In experiments on SnS (Pnma), the ionisation energy is 4.71 eV (single crystal, 300 K, XPS). According to r²SCAN+rVV10, the (021) surface plane of orthorhombic SnS (stannous sulfide) (space group Cmcm) (Sn termination above S, from the bulk band edges) has an ionisation energy of 4.83 eV.
According to HSE, the (100) surface plane of monoclinic Ta₂MoO₆ (space group C2/m) (Mo termination above O, from the bulk band edges) has an ionisation energy of 4.66 eV.
According to r²SCAN, the (210) surface plane of orthorhombic Ag₂CdGeS₄ (space group Pna2₁) (Ag termination above AgS, from the bulk band edges) has an ionisation energy of 5.87 eV.
According to HSE, the (100) surface of Y2Ag3BiS6 (space group C2/m) (ending in AgBiS2 over YAgS2, from the bulk band edges) has an ionisation energy of 5.34 eV.
According to HSE, the (010) surface plane of orthorhombic SrCaZnAsP (space group Cmc2₁) (Sr termination above As, from the bulk band edges) has an ionisation energy of 3.06 eV.
In experiments on Ge (Fd-3m), the ionisation energy is 4.81 eV (single crystal, cleaved surface, p-type sample, before annealing, photoelectric threshold). At the HSE level, the (110) surface of diamond-cubic Ge (space group Fd-3m) (ending in Ge over Ge, from the bulk band edges) shows an ionisation energy of 4.80 eV.
According to HSE, the (010) surface plane of triclinic C₁₄H₁₆N₂O₈Zn (space group P1̄) (a half-occupied layer of H termination above O, from the bulk band edges) has an ionisation energy of 6.17 eV.
According to HSE, the (112̄0) surface plane of trigonal NaTb(SO₄)₂·H₂O (space group P3₁21) (2 H termination above O (out of 3 O) and 2 O, from the bulk band edges) (remark: 4f levels left out) has an ionisation energy of 8.39 eV.